When F on N's site in wurtzite GaN (space group P63mc) (charge +1, spin 1/2, about Cs symmetry, nucleus: Ga with 4 N at 1.94 to 1.95 Å, 3.13 Å from the atom with the most spin, mean of 2 alike) is calculated with HSE06 (remark: this charge is never the stable one), the ⁶⁹Ga nuclear quadrupole coupling eQV_zz/h is -3.27 MHz, the η is 0.64, the ∫(ρ↑ − ρ↓) dV over the atom's Voronoi cell is 0.009 electrons, the spin-up minus spin-down s occupation in the atom's PAW sphere is 0.003 electrons, the spin-up minus spin-down p occupation in the atom's PAW sphere is 0.004 electrons and the N_d↑ − N_d↓ in the atom's PAW sphere is 0.002 electrons.